- CaRhSn2 (Cmcm): DFT-r2SCAN calculated Eg^SOC 0.00 eV
- Ba₆AgSb₂I₃ (C2/m): r2SCAN+rVV10 NN Ba–Ag separation 3.41 Å, NN Ba–Sb separation 3.41 Å, NN Ba–I separation 3.59 Å
- Fr₃TiF₆ (Immm): r2SCAN+U local magnetic moment on Ti 0.72 μB
- Ti3Ta2Al3 (Immm): DFT-r2SCAN bulk modulus B 138 GPa
- Rb₂MnH₅ (P4/mmm): DFT-r2SCAN rubidium electric field gradient (Vzz) 8.48 ×10²¹ V/m², EFG asymmetry (Rb) 0.51, magnitude of the Rb quadrupole coupling constant 27.4 MHz, highest zero-field quadrupole resonance frequency of the Rb nuclei 14.3 MHz, manganese electric field gradient (Vzz) 1.19 ×10²¹ V/m², EFG asymmetry (Mn) 0.00
- POF3 (P-3m1): r2SCAN+rVV10 shifted to the HSE06 gap E_onset (direct absorption, α = 1/μm) 8.19 eV, calculated offset of the absorption onset above the band gap 0.15 eV, E_onset (direct absorption, α = 10/μm) 9.23 eV, linear absorption coefficient (direct transitions, 589 nm) 0.00 per μm, ideal solar cell efficiency η (thickness L = 0.5 μm, direct absorption) 0.0 %
- Ca₂CuFeO₃S (P4/nmm): DFT-r2SCAN sulfur electric field gradient (Vzz) 1.51 ×10²¹ V/m², EFG asymmetry (S) 0.00, magnitude of the S quadrupole coupling constant 2.54 MHz, highest zero-field quadrupole resonance frequency of the S nuclei 1.27 MHz
- Sr₂PtAu₂ (C2/m): DFT-r2SCAN imaginary part of the interband dielectric function at 0.5 eV 25, imaginary part of the interband dielectric function at 0.75 eV 30, imaginary part of the interband dielectric function at 1 eV 20, imaginary part of the interband dielectric function at 1.25 eV 12, imaginary part of the interband dielectric function at 1.5 eV 9.0, imaginary part of the interband dielectric function at 2 eV 11
- VNi₂Ir₈ (C2/m): DFT-r2SCAN worst-axis resistivity scaling figure of merit ρ0 × λ 10.9 ×10⁻¹⁶ Ω m²
- La₂Zn₄Ga₃Ge (P4̄m2): DFT-r2SCAN ε′(633 nm) 0.85, imaginary part of the dielectric constant at a wavelength of 633 nm 28
- La2InGa2 (P4/mbm): DFT-r2SCAN formation energy per atom -0.71 eV per atom
- Ba₂LuSbO₆ (Fm3̄m): DFT-r2SCAN bulk modulus B 149 GPa
- antiperovskite La₃InN: r2SCAN+rVV10 reflectivity at 450 nm 52 %, reflectivity at 550 nm 51 %, reflectivity at 633 nm 57 %, reflectivity at 650 nm 58 %
- Rb₂LiGeBr₅ (Cmc2₁): r2SCAN+rVV10 shifted to the HSE06 gap E_onset (direct absorption, α = 1/μm) 3.57 eV, calculated offset of the absorption onset above the band gap 0.32 eV, E_onset (direct absorption, α = 10/μm) 4.36 eV, linear absorption coefficient (direct transitions, 589 nm) 0.00 per μm, ideal solar cell efficiency η (thickness L = 0.5 μm, direct absorption) 0.9 %
- La₂Rh₄AuGe₃ (P4̄m2): DFT-r2SCAN density of states at the Fermi energy 0.49 per eV per atom
- Sr2CuZn2P3 (P63/mmc): DFT-HSE06 calculated energy gap 0.81 eV
- Ba₂RhPdBi₄ (Amm2): r2SCAN+rVV10 number of 5p electrons per barium atom in filled states 6.0, mean energy of the filled barium 5p states measured from the Fermi level -13.98 eV, number of 4d electrons per rhodium atom in filled states 8.6, mean energy of the filled rhodium 4d states measured from the Fermi level -2.22 eV, number of 4d electrons per palladium atom in filled states 9.4, mean energy of the filled palladium 4d states measured from the Fermi level -3.10 eV
- La₂YS₃ (P3̄m1): DFT-r2SCAN density of states at the Fermi energy 0.53 per eV per atom
- YRhGa₅ (P4/mmm): DFT-r2SCAN shear modulus 52.5 GPa, Young's modulus E 133 GPa, Poisson's ratio 0.27, crystallographic density Dx 7.14 g/cm3, bulk modulus under hydrostatic loading 95.7 GPa, universal anisotropic index 0.22
- SrGdCuTe₂Se (Cmcm): r2SCAN+rVV10 average volume per atom 27.5 Å3/atom
- Rh₆IrCu (P4/mmm): DFT-r2SCAN shear modulus 140 GPa, Young's modulus E 358 GPa, Poisson's ratio 0.28, crystallographic density Dx 13.4 g/cm3, bulk modulus under hydrostatic loading 273 GPa, universal anisotropic index 0.28
- Sc6Sb2AsSe3 (C2/m): DFT-r2SCAN ħω_p 3.29 eV, root-mean-square Fermi velocity 4.63 ×10⁵ m/s, ρλ 22.3 ×10⁻¹⁶ Ω m², minimum plasma frequency 2.90 eV, Drude plasma energy (maximum over directions) 3.49 eV, ρλ along the most favorable axis 19.9 ×10⁻¹⁶ Ω m²
- CoNi₅ (Amm2): DFT-r2SCAN worst-axis resistivity scaling figure of merit ρ0 × λ 9.20 ×10⁻¹⁶ Ω m², spin polarisation of the current 62 %
- Na₇O₂At₃ (I4/mmm): DFT-r2SCAN me* 0.24 m0